Computed values

[PBEsol on HSE06 geometries] amorphous Al2O3/amorphous InGaZnO4 heterostructure, O vacancy with added N (charge -1; 0.1 Å into the amorphous InGaZnO4 from the interface; nearest its centre are N at 0.0 Å, Al at 1.8 Å and Ga at 1.9 Å) in a stack (remark: atoms' shifts narrowly missed their lab check; one small model of the interface; includes a wider rearrangement of the stack): defect-induced initial-state O 1s binding-energy shift for one atom 3.2 Å from the defect center (higher-valued of 2 site types at that distance) = -0.08 eV, change in initial-state O 1s binding energy caused by the defect at one atom 3.8 Å from its centre = -0.22 eV, change in initial-state O 1s binding energy caused by the defect at one atom 3.9 Å from its centre = -0.02 eV
[PBEsol on HSE06 geometries] amorphous HfO2/amorphous SiO2 heterostructure, O vacancy (charge 0; 5.5 Å into the amorphous HfO2 from the interface; nearest its centre are Hf at 2.0 Å, Hf at 2.1 Å and Hf at 2.2 Å) in a stack (remark: atoms' shifts narrowly missed their lab check; one small model of the interface): change in O 1s binding energy on introducing the defect (initial-state model, 2-atom average at 3.7 Å from the defect centre) = 0.05 eV, change in initial-state Hf 4f binding energy caused by the defect at one atom 3.8 Å from its centre = 0.06 eV
[PBEsol on HSE06 geometries] structural model 3 of SiO2 on (001)-oriented Si, regular Si-Si bond with added F (charge 0; spin moment 1 μB; 0.5 Å into the Si from the interface; nearest its centre are Si at 0.6 Å, O at 1.2 Å and O at 1.9 Å) in a stack (remark: atoms' shifts narrowly missed their lab check; one small model of the interface; the passivant doesn't stay bonded at the defect; the named bond stays whole, and another breaks): change in initial-state O 1s binding energy caused by the defect at one atom 6.2 Å from its centre = 0.21 eV
[PBEsol on HSE06 geometries] amorphous SiO2/amorphous InGaZnO4 heterostructure, O vacancy with added N (charge +4; spin moment 1 μB; 0.4 Å into the amorphous SiO2 from the interface; nearest its centre are N at 0.0 Å, O at 1.1 Å and In at 2.7 Å) in a stack (remark: atoms' shifts narrowly missed their lab check; one small model of the interface; includes a wider rearrangement of the stack; atoms move off their sites; the passivant doesn't stay bonded at the defect): change in initial-state O 1s binding energy caused by the defect at one atom 1.1 Å from its centre = 5.83 eV, change in initial-state In 3d binding energy caused by the defect at one atom 2.7 Å from its centre = 1.25 eV, initial-state ΔBE(O 1s) due to the defect (single atom, lower ΔBE of 2 site types 2.9 Å from defect center) = 1.06 eV, defect-induced initial-state O 1s binding-energy shift for one atom 2.9 Å from the defect center (higher-valued of 2 site types at that distance) = 1.29 eV, change in initial-state In 3d binding energy caused by the defect at one atom 3.0 Å from its centre = 1.23 eV, initial-state ΔBE(O 1s) due to the defect (single atom, lower ΔBE of 2 site types 3.1 Å from defect center) = 1.02 eV
[PBEsol on HSE06 geometries] Si(001)/SiO2/HfO2 structure with lanthanum incorporated in the gate dielectric, Si dangling bond (backed by three Si) (charge +1; 0.9 Å into the Si from the Si/SiO2 interface at the channel's lower face; nearest its centre are Si at 0.0 Å, Si at 2.3 Å and Si at 2.3 Å) in a stack (remark: atoms' shifts narrowly missed their lab check; one small model of the interface): change in initial-state O 1s binding energy caused by the defect at one atom 3.9 Å from its centre = 0.23 eV, initial-state ΔBE(Si 2p) due to the defect (single atom, lower ΔBE of 2 site types 3.9 Å from defect center) = 0.11 eV, defect-induced initial-state Si 2p binding-energy shift for one atom 3.9 Å from the defect center (higher-valued of 2 site types at that distance) = 0.31 eV, initial-state ΔBE(O 1s) due to the defect (single atom, lower ΔBE of 2 site types 4.0 Å from defect center) = 0.13 eV, defect-induced initial-state O 1s binding-energy shift for one atom 4.0 Å from the defect center (higher-valued of 2 site types at that distance) = 0.31 eV
[PBEsol on HSE06 geometries] model 3 of the polar SiO2/4H-SiC interfaces, Si dangling bond (backed by three C) (charge 0; spin moment 1 μB; 0.7 Å into the 4H-SiC from the interface at the Si face (0001) of 4H-SiC; nearest its centre are Si at 0.0 Å, C at 1.9 Å and C at 1.9 Å) in a stack (remark: atoms' shifts narrowly missed their lab check; one small model of the interface): change in initial-state O 1s binding energy caused by the defect at one atom 3.3 Å from its centre = 0.01 eV, change in initial-state O 1s binding energy caused by the defect at one atom 3.4 Å from its centre = 0.00 eV, change in C 1s binding energy on introducing the defect (initial-state model, 2-atom average at 3.6 Å from the defect centre) = 0.01 eV
[PBEsol on HSE06 geometries] amorphous ZrO2/amorphous Al2O3 heterostructure, O vacancy (charge 0; 3.1 Å into the amorphous ZrO2 from the interface; nearest its centre are Zr at 2.4 Å, O at 2.5 Å and Zr at 2.5 Å) in a stack (remark: atoms' shifts narrowly missed their lab check; one small model of the interface; includes a wider rearrangement of the stack): initial-state ΔBE(O 1s) due to the defect (single atom, lower ΔBE of 2 site types 3.6 Å from defect center) = -0.10 eV, defect-induced initial-state O 1s binding-energy shift for one atom 3.6 Å from the defect center (higher-valued of 2 site types at that distance) = -0.02 eV, change in initial-state Al 2p binding energy caused by the defect at one atom 3.7 Å from its centre = -0.13 eV, change in initial-state O 1s binding energy caused by the defect at one atom 3.7 Å from its centre = -0.07 eV, change in initial-state O 1s binding energy caused by the defect at one atom 3.8 Å from its centre = -0.07 eV
[PBEsol on HSE06 geometries] SiO2 on Si0.75Ge0.25(001) pseudomorphic to Si, O vacancy (charge 0; 0.7 Å into the amorphous SiO2 from the interface; nearest its centre are Si at 1.3 Å, Si at 1.4 Å and O at 2.4 Å) in a stack (remark: atoms' shifts narrowly missed their lab check; one small model of the interface; the alloy is an ordered stand-in): change in initial-state O 1s binding energy caused by the defect at one atom 3.4 Å from its centre = 0.06 eV, change in initial-state Si 2p binding energy caused by the defect at one atom 3.4 Å from its centre = 0.11 eV, change in initial-state O 1s binding energy caused by the defect at one atom 3.7 Å from its centre = 0.05 eV, change in initial-state O 1s binding energy caused by the defect at one atom 3.8 Å from its centre = 0.02 eV, change in Si 2p binding energy on introducing the defect (initial-state model, 2-atom average at 3.9 Å from the defect centre) = -0.01 eV, change in Si 2p binding energy on introducing the defect (initial-state model, 2-atom average at 4.0 Å from the defect centre) = 0.03 eV
[PBEsol on r²SCAN geometries] monoclinic HfO2(010) sandwiched between TiN(001) electrodes, F on O's site (4.4 Å into the monoclinic HfO2(010) from the electrode's outer plane; nearest its centre are F at 0.0 Å, Hf at 2.2 Å and Hf at 2.2 Å) in a stack (remark: atoms' shifts narrowly missed their lab check; one small model of the interface; the stack has a lower, rebuilt form; includes a wider rearrangement of the stack): change in initial-state O 1s binding energy caused by the defect at one atom 3.6 Å from its centre = -0.41 eV, initial-state ΔBE(O 1s) due to the defect (single atom, lower ΔBE of 2 site types 3.7 Å from defect center) = -0.79 eV, defect-induced initial-state O 1s binding-energy shift for one atom 3.7 Å from the defect center (higher-valued of 2 site types at that distance) = -0.02 eV, change in initial-state O 1s binding energy caused by the defect at one atom 3.8 Å from its centre = -0.18 eV